zinc-blende GaP [F-43m], vacancy of Ga, charge -1, spin 1, about C3v symmetry, nucleus: P with 4 Ga at 2.36 to 2.37 Å, 3.91 Å from the atom with the most spin, mean of 3 alike | PBEsol on HSE06 geometries (remark: the isotropic part lacks core polarization; in a test radical the isotropic part was over 25% off the all-electron value) | ³¹P Fermi contact hyperfine constant 10.3 MHz | dipolar ³¹P hyperfine coupling T (A∥ = A_iso + 2T) 6.13 MHz
zero-bias junction of w-Zn0.67Mg0.33O(0001) with N-terminated TiN(111) on both sides, 8-cation-plane alloy slab with ordered zigzag chains of the minor cation, TiN in the NaCl structure epitaxially strained to the slab, atomically abrupt contacts, no domain walls | r²SCAN+rVV10 (remark: not checked against measurements) | electrode ε_2 (lower principal value, matched to film, tensile +) -6.1 % | maximum principal strain of the electrode matched to the film (tensile positive) -6.1 %
tetragonal (P42/nmc) HfO2 with La on 6.25% of the cation sites, Gd on 6.25% of the cation sites and compensating vacancies on 3.12% of the O sites, stress-free, one quasi-random Hf28La2Gd2O62 cell | DFT-HSE06 (remark: not checked against measurements; the tetragonal cell is distorted, and is tetragonal only on average) | short lattice constant of the pseudocubic cell 5.125 Å | intermediate pseudocubic lattice constant 5.128 Å | longest pseudocubic lattice constant 5.198 Å
CoO + Br⁺ + 2e⁻ channel in the electron ionization of gas-phase CoOBr | r²SCAN-D4//ωB97X-D3(BJ) (remark: not checked against measurements) | thermodynamic threshold energy at 0 K 15.51 eV